amorphous InGaZnO4 with 6.9 OH per nm², surface O atom (bonded to Ga, and to Si of the adsorbate; 0.4 Å below the adsorbate-free surface's top heavy atom; one of 2 alike) beside the adsorbed product of the step O-H* + O-Si(SiCl3)Cl2* → (O)2Si(SiCl3)Cl* + HCl (earlier: Si2Cl6 binds at O-H and loses Cl as HCl; SiCl3 = trichlorosilyl), coverage 0.86 per nm² by r2SCAN+rVV10 (remark: one small patch, and a learned potential made the glass; the surface is metastable, as it has a lower form; the product may have lower forms) => O–Ga bond length 1.84 Å, distance from surface O to the bonded Si atom of the adsorbate 1.60 Å